Within rev-vdW-DF2, NF$_{3}$ adsorbed on the clean Rh(111) surface (not dissociated, surface concentration 1.01E14 cm-2) (remark: at best metastable, as a reacted form is lower in r2SCAN+rVV10) is found to have a shortest N(adsorbate)-Rh(surface) bond length of 1.95 Å.